Calculated properties

[LAK on r²SCAN geometries] amorphous InGaZnO4 of low density (5.53 g/cm³), O atom (bonded to 3 Ga; 3.03 Å from the defect) at interstitial H (charge -1; as a hydroxyl; nearest metals Ga at 2.4 Å, Zn at 2.5 Å, Zn at 2.5 Å, Zn at 2.9 Å and Ga at 3.1 Å) (remark: such values missed their lab check; a learned potential made the glass; it may ionize in a larger cell; metals trap two of the electrons, and in HSE06 such forms are almost never as stable as charge +1; includes a lasting rearrangement of the glass): quadrupole coupling C_Q of ¹⁷O = 5.19 MHz
[LAK on r²SCAN geometries] a-In–Ga–Zn–O with cation ratio In:Ga:Zn = 3:1:1, O atom (bonded to 3 In and 1 Ga at 1.88 to 2.47 Å), no defects, quench #1 (remark: such values missed their lab check; a learned potential made the glass): quadrupole coupling C_Q of ¹⁷O = 2.94 MHz
[LAK on r²SCAN geometries] amorphous ternary oxide containing indium and zinc in a mole ratio of 1 to 1, O atom (bonded to 2 In and 2 Zn at 1.93 to 2.23 Å), no defects, quench #1 (remark: such values missed their lab check; a learned potential made the glass): quadrupole coupling C_Q of ¹⁷O = -1.21 MHz
[HSE06 on r²SCAN geometries] amorphous In-Ga-Zn oxide (In:Ga:Zn = 2:1:1), O atom (bonded to 1 In, 1 Ga and 1 Zn; to 1 In, 1 Ga and 2 Zn without the defect; 2.65 Å from the defect) at an O vacancy holding two H (charge 0; as two H on metals; the missing O was bonded to 1 In, 1 Ga and 1 Zn; nearest metals Zn at 1.5 Å, Ga at 2.0 Å, In at 2.2 Å, Ga at 2.8 Å and Zn at 3.7 Å) (remark: such values missed their lab check; a learned potential made the glass): quadrupole coupling C_Q of ¹⁷O = 4.32 MHz
[r2SCAN] amorphous ternary oxide containing gallium and zinc in a mole ratio of 2 to 1, O atom (bonded to 3 Ga; 2.22 Å from the defect) at an O vacancy holding one H (charge -1; as H on metal; the missing O was bonded to 3 Ga; nearest metals Ga at 1.4 Å, Ga at 1.6 Å, Ga at 2.2 Å, Ga at 3.4 Å and Zn at 3.4 Å) (remark: such values missed their lab check; a learned potential made the glass; metals trap two of the electrons, and in HSE06 such forms are almost never as stable as charge +1): quadrupole coupling C_Q of ¹⁷O = 6.18 MHz, field-gradient asymmetry η = 0.49
[HSE06 on r²SCAN geometries] a-In–Ga–Zn–O with cation ratio In:Ga:Zn = 10:1:1, O atom (bonded to 4 In; 3.44 Å from the defect) at interstitial H (charge +1; as a hydroxyl; nearest metals In at 2.6 Å, In at 2.6 Å, Ga at 2.7 Å, In at 3.1 Å and Zn at 3.2 Å) (remark: such values missed their lab check; a learned potential made the glass): quadrupole coupling C_Q of ¹⁷O = 1.72 MHz
[HSE06 on r²SCAN geometries] a-In–Ga–Zn–O with cation ratio In:Ga:Zn = 2:2:1, O atom (bonded to 1 In, 1 Ga and 1 Zn; to 2 In, 1 Ga and 1 Zn without the defect; 1.54 Å from the defect) at interstitial H (charge +1; as a hydroxyl; nearest metals In at 2.3 Å, In at 2.6 Å, In at 2.7 Å, In at 2.7 Å and Ga at 3.0 Å) (remark: such values missed their lab check; a learned potential made the glass; includes a lasting rearrangement of the glass): quadrupole coupling C_Q of ¹⁷O = -3.58 MHz
[HSE06 on r²SCAN geometries] a-In–Ga–Zn–O with cation ratio In:Ga:Zn = 1:1:2, O atom (bonded to 1 In, 1 Ga and 2 Zn; 3.11 Å from the defect) at interstitial H (charge -1; as H on metal; nearest metals Ga at 1.6 Å, Ga at 2.4 Å, In at 2.4 Å, Zn at 2.5 Å and Zn at 3.2 Å) (remark: such values missed their lab check; a learned potential made the glass; usually not the lowest form at this charge): quadrupole coupling C_Q of ¹⁷O = 3.81 MHz